DFT results

At the r2SCAN on HSE06 geometries level, the Ga vacancy adjacent to Al substituting for Ga in wurtzite GaN (P63mc) (charge -2, spin 1/2, about C1 symmetry, nucleus: Ga with 4 N at 1.92 to 1.96 Å, 1.92 Å from the atom with the most spin) shows a ⁶⁹Ga quadrupole coupling constant of 13.9 MHz and a spin-up minus spin-down electron count in the atom's Voronoi cell of -0.006 electrons.
According to HSE, Cr substituting for Ga in β-Ga2O3 (C2/m) (charge +1, spin 1, on the Ga site with 6 O at a mean 2.00 Å, about Cs symmetry, nucleus: Ga with 4 O at 1.82 to 1.89 Å, 3.32 Å from the atom with the most spin, mean of 2 alike) has a ⁶⁹Ga quadrupole coupling constant of 23.4 MHz, an EFG asymmetry (V_xx − V_yy)/V_zz of 0.89, a spin-up minus spin-down electron count in the atom's Voronoi cell of 0.004 electrons, a s-projected spin magnetization within the atom's PAW sphere of 0.002 electrons and a local p-channel spin population (PAW-sphere projection) of 0.003 electrons.
According to HSE, N substituting for O adjacent to N substituting for O in InGaZnO4 (P2/m) (Ga and Zn ordered in rows, charge +3, spin 1/2, on the O site with 2 Ga and 2 Zn at a mean 1.99 Å and the O site with 1 Ga and 3 In at a mean 2.15 Å, about Cs symmetry, nucleus: Ga with 3 O at 1.80 to 1.83 Å and 1 N at 1.98 Å, 2.47 Å from the atom with the most spin) (remark: the sign means little, as η is near 1) has a ⁶⁹Ga quadrupole coupling constant of 42.5 MHz and an EFG asymmetry (V_xx − V_yy)/V_zz of 0.92.